Q: What does DD-RSH-CAM with spin-orbit coupling give for BaN₄SrTh₂ (P6̄m2)?
A: The computed lowest direct band-to-band transition energy minus band gap in DD-RSH-CAM is 0.04 eV.

Task: estimate the r²SCAN+rVV10 result for Bi₂Li₂Ra (P4/nmm).
Answer: volume 29.0 Å³/atom

Task: estimate the r2SCAN result for Ba₂Nb₃O₁₂Sb (P1).
Answer: E_form -2.84 eV/atom

Task: estimate the r2SCAN result for LaNaO₄Si (Pnma).
Answer: E_form -3.16 eV/atom

Q: What does HSE06 give for Ga₆Ge₂S₃Si (Pna2₁)?
A: The computed bandgap is 1.81 eV.

Q: What does r2SCAN give for Cs₂Pt (cesium platinide) (P3̄m1)?
A: The net magnetization is 0.00 μ_B/atom.

Task: estimate the HSE06 result for InO₆TaTi (Pc).
Answer: computed bandgap 4.16 eV

Q: What does r2SCAN give for ZrCuH3 (Cmcm)?
A: The E_form is -0.35 eV/atom.